Calculated properties

With PBEsol, we obtain for orthorhombic NbWO$_4$ (Pmn2$_1$) (+1.2% biaxial strain in the (001) plane) a density of electronic states g(E) within roughly 0.4 eV on either side of the Fermi level of 0.441 states/eV per atom.
Calculations on orthorhombic K$_4$Sb$_3$ (Cmcm) with PBE yield a density of electronic states g(E) within roughly 0.4 eV on either side of the Fermi level of 0.338 states/eV per atom.
With LDA, we obtain for trigonal TiNb$_5$CN$_5$ (P3m1) (at 8 GPa) a density of electronic states g(E) within roughly 0.4 eV on either side of the Fermi level of 0.427 states/eV per atom.
With PBE, we obtain for Ti2W2AlC3 (P3m1) (+0.5% biaxial strain in the (0001) plane) a density of electronic states g(E) within roughly 0.4 eV on either side of the Fermi level of 0.300 states/eV per atom, a strain-induced change in total energy of 0.866 meV atom⁻¹ and a half-trace of the in-plane stress tensor (compression negative) of 2.344 GPa.
Calculations on trigonal Ag$_2$CdIn$_2$S$_5$ (P3m1) with PBE+D3(BJ) (remark: doubtful) yield a density of electronic states g(E) within roughly 0.4 eV on either side of the Fermi level of 0.382 states/eV per atom.
Calculations on trigonal Si$_2$CGe (P3m1) (-0.5% biaxial strain in the (0001) plane) with PBE yield a density of electronic states g(E) within roughly 0.4 eV on either side of the Fermi level of 0.230 states/eV per atom.
With r²SCAN, we obtain for trigonal Sn$_2$Si$_6$C$_5$Ge$_3$ (P3m1) a density of electronic states g(E) within roughly 0.4 eV on either side of the Fermi level of 0.152 states/eV per atom.
With LDA, we obtain for orthorhombic ZrMo$_3$Si$_8$ (C222) a density of electronic states g(E) within roughly 0.4 eV on either side of the Fermi level of 0.409 states/eV per atom.
Calculations on hexagonal TaNbCN (P$\bar{6}$) (-1% uniaxial strain along [0001]) with r²SCAN yield a density of electronic states g(E) within roughly 0.4 eV on either side of the Fermi level of 0.346 states/eV per atom.
With PBE, we obtain for rhombohedral Ni$_2$H (R$\bar{3}$m) (spins alternating (0001) planes) (remark: doubtful) a density of electronic states g(E) within roughly 0.4 eV on either side of the Fermi level of 1.057 states/eV per atom.
With r²SCAN, we obtain for tetragonal HfZr$_2$NbO$_8$ (P$\bar{4}$m2) (-1.5% biaxial strain in the (001) plane) (remark: doubtful: the average over energy may be far from the value at the Fermi level itself, and can even change the other way) a density of electronic states g(E) within roughly 0.4 eV on either side of the Fermi level of 0.258 states/eV per atom.
Calculations on orthorhombic ordered Sn$_{0.5}$Si$_{0.25}$Ge$_{0.25}$Te$_2$ (Pmmm) with r²SCAN yield a density of electronic states g(E) within roughly 0.4 eV on either side of the Fermi level of 0.700 states/eV per atom.
With PBE, we obtain for monoclinic RuIr$_3$Si$_8$ (C2/m) a density of electronic states g(E) within roughly 0.4 eV on either side of the Fermi level of 0.449 states/eV per atom.
Calculations on orthorhombic Ti$_3$MoAl$_8$ (Amm2) (+1.5% uniaxial strain along [100], other dimensions held) with r²SCAN yield a density of electronic states g(E) within roughly 0.4 eV on either side of the Fermi level of 0.503 states/eV per atom, a strain-induced change in total energy of 2.132 meV atom⁻¹ and a uniaxial normal stress (compression negative) of 3.135 GPa.
Calculations on NbMo2N3 (P-3m1) with PBEsol yield a density of electronic states g(E) within roughly 0.4 eV on either side of the Fermi level of 0.428 states/eV per atom.
Calculations on orthorhombic MnCoNi$_2$ (Pmm2) with AM05 yield a density of electronic states g(E) within roughly 0.4 eV on either side of the Fermi level of 1.290 states/eV per atom, a near-E$_F$ spin polarization of 14.31 % and a largest local spin magnetic moment μ$_{spin}$ of 2.752 μB.